Simulation summary

Crystal  Space group  Case  Method  Remark  Result  experiment
Na2NiO2  Cmc21  (132) surface, no spin  r2SCAN+rVV10  may be polar  surface energy 1.26 J/m^2  -
Ca1 Cu2 O6 Sc2  I4/mmm  -  r2SCAN+U with the gap of HSE06, with independent particles  -  film k at 193 nm 0.98; n_film(193 nm) 2.43  -
Al3 Cr1 O6  R3  -  r²SCAN  -  mean atomic volume 8.8 Å³ per atom  -
Ni4 Si1 Zn3  P4/mmm  -  r²SCAN  -  mean atomic volume 11.4 Å³ per atom  -
Ba4 La1 O5  I4  -  r²SCAN  -  r2SCAN electron-phonon resistivity at 300 K in the lowest-resistivity direction, including any SOC correction 43.13 uOhm cm  -
Ba1 F1 Sb1 Zn1(101) surface  P4/nmm  -  r²SCAN  -  surface energy 0.49 J/m^2  -
ordered FeGe0.5Si0.5  P4/mmm  -  r²SCAN  -  magnetic moment per atom 0.00 μ_B/atom  FeGe0.5Si0.5 (alloy, cubic FeSi type, P213): saturation moment per atom 0.1 μB (polycrystal, 5 K, spontaneous moment, SQUID magnetometry)
Ge1 In1 O3  P-31m  -  strained cells' levels (r2SCAN, without spin-orbit coupling)  -  CBM deformation potential E_def 8.3 eV  -
Ba3 Ir2 O9  R-3m  -  r²SCAN  -  magnetic moment per atom 0.00 μ_B/atom  -
ordered Ba0.5Ca0.5Ga2O4  P-31m  -  DD-r2SCANH with spin-orbit coupling  -  theoretical electronic band gap 6.08 eV  -
Dy2Ni2Sn  P4/mbm  -  r²SCAN  -  elastic shear modulus 40 GPa; modulus of elasticity in tension 104 GPa  -
Ag1 Cu1 Te3 Ti1  C2/m  -  r²SCAN  -  E_f -0.44 eV atom⁻¹  -
K1 La1 S2  R-3m  -  r2SCAN+rVV10  -  magnetic moment per atom 0.00 μ_B/atom  -
Se1 Si1  Cmc2_1  -  HSE06 with spin-orbit coupling where it matters, over all directions  -  effective mass of electrons 0.39 m₀  -
Na2 O4 Sn1 Zn1  P2/m  -  HSE  -  theoretical electronic band gap 3.44 eV  -
ζ-Ta4C3  -  -  r²SCAN  -  calculated density 14.68 g cm⁻³; energy above the convex hull of competing phases -2 meV atom⁻¹; cohesive energy of the solid 8.52 eV atom⁻¹; N(EF) 0.20 per eV per atom  -
ScInTe3  R3m  temperature: 300  Boltzmann equation in r2SCAN+rVV10  -  average lattice thermal conductivity at 300 K from the Boltzmann transport equation with r2SCAN 4.27 W/mK; 300 K lattice thermal conductivity (LTC) in the lowest-κ direction from r2SCAN Boltzmann transport calculations 1.38 W/mK; ratio of maximum to minimum directional lattice thermal conductivity at 300 K from the Boltzmann transport equation with the r2SCAN functional 4.14; average phonon broadening relative to mode frequency at 300 K from the BTE with the r2SCAN functional 1.22 %; relative coherence contribution to the lattice thermal conductivity at 300 K (BTE, r2SCAN) 0.94 %  -
Ag3 Ca3 P2 Si1  P-62m  -  r²SCAN  -  magnetic moment per atom 0.00 μ_B/atom  -
Ca1 Ge2 Pt1  Immm  -  r²SCAN  -  calculated density 8.03 g cm⁻³; energy above the convex hull of competing phases -22 meV atom⁻¹; cohesive energy of the solid 4.66 eV atom⁻¹; N(EF) 0.29 per eV per atom  -
Li1 Nb2 O5  P1  -  r2SCAN with the gap of HSE06, with independent particles  -  film k at 365 nm 0.28; n_film(365 nm) 2.30  -
Co6 P4 Y1  P-6m2  -  r²SCAN  -  frequency of the highest optical mode at q = 0 neglecting LO–TO splitting 416 cm^-1; min. optical phonon freq. 106 cm^-1; Y vibrational wavenumber (in phase with its own images) 187.8 cm^-1  -
O7 Ti2 Zn3  Cmc2_1  -  r2SCAN+rVV10  -  mean atomic volume 10.1 Å³ per atom  -
N5 Nb1 Sc4  I4/m  -  r²SCAN  -  E_f -2.02 eV atom⁻¹  -
gamma-Ni2SiO4  -  -  r2SCAN+U  without scattering by spins  κL along a at 300 K (BTE, r2SCAN+U) 28.45 W/mK; b-axis κL at 300 K from the phonon BTE with r2SCAN+U 28.45 W/mK; κL along c at 300 K (r2SCAN+U, phonon BTE) 28.45 W/mK; maximum directional κL at 300 K from the r2SCAN+U phonon Boltzmann transport equation 28.45 W/mK; directionally averaged isotopically pure lattice thermal conductivity κ_lat at 300 K from the Boltzmann transport equation with r²SCAN+U 29.21 W/mK  -